r2SCAN predicts that NiCo3As3S5 (R3) has a normalized volume derivative of the magnetic moment, (V/M)(dM/dV) of 1.71 and a bulk modulus of 123 GPa.